{"formula": "Zr5SnSi2", "sg": "I4/mcm, tetragonal", "xc": "DFT-r2SCAN", "Re ε_r at 633 nm wavelength": 4.2, "imaginary relative permittivity (2nk) at 633 nm": 17}